Bi2ZrO4Cl2 (I4/mmm)
functional: r2SCAN
net spin moment: 0.0 μ_B/atom

NaCaCu₂H₆ (Fm3̄m), spin-orbit: if heavy
functional: r2SCAN
r2SCAN electron-phonon resistivity at 300 K in the lowest-resistivity direction, including any SOC correction: 8.14 μΩ·cm
resistivity anisotropy ρ_max/ρ_min (r2SCAN, with any spin-orbit correction): 1.00
phonon-limited resistivity at 77 K from the Ziman formula (r2SCAN, including any spin-orbit correction): 0.38 μΩ·cm
phonon-limited (1/ρ)(dρ/dT) at T = 300 K: 0.740 % per K
r2SCAN Drude scattering time τ of electrons at 300 K, including any SOC correction: 24.0 fs
r²SCAN intraband plasma frequency with spin-orbit coupling correction, if any: 5.01 eV

Ba4Ca2LaAgHf8O24 (Pm), temperature: 300
functional: r2SCAN
κph ∥ c (300 K, BTE, r2SCAN): 1.86 W m-1 K-1

IrAsTe (P2₁3)
functional: r²SCAN+rVV10
atomic volume: 20 Å3/atom

LiNbB₄ (P6/mmm)
functional: r2SCAN
net spin moment: 0.0 μ_B/atom

beta-Bi₂O₃
functional: DD-RSH-CAM with spin-orbit coupling
calculated E_gap: 3.1 eV
observed: band gap 2.58 eV (β, indirect)

Rb3LiBr4 (C2/m)
functional: HSE06
calculated E_gap: 4.9 eV

Sr2CdSb2 (Cmc21), (011) surface
functional: r²SCAN+rVV10
E_surf: 0.7 J m-2

NdSmO₃ (R3̄)
functional: HSE06+D3
atomic volume: 16 Å3/atom

MgIn₂Te₂Se₂ (C2)
functional: r²SCAN+rVV10
atomic volume: 32 Å3/atom

CdIn₂SnAs₄ (I4̄), (102) facet
functional: r²SCAN+rVV10
E_surf: 0.7 J m-2

WO3 (P63), (10-10) surface
functional: r²SCAN+U
E_surf: 0.7 J m-2

PtHg₄ (Im3̄m)
functional: r2SCAN
D_calc: 13.38 g cm⁻³
energy above the convex hull of competing phases: -88 meV per atom
E_coh: 1.65 eV/atom
DOS at the Fermi level: 0.21 per eV per atom

LaMg₂NbN₄ (P3₁21)
functional: r2SCAN
ε_elec from r2SCAN: 5.95

BeSiO3 (Ibam)
functional: HSE06
calculated minimum direct energy gap: 7.70 eV
D_calc: 2.66 g cm⁻³
energy above the convex hull of competing phases: 24 meV per atom

NiAlSi (F-43m)
functional: r2SCAN
B0: 154 GPa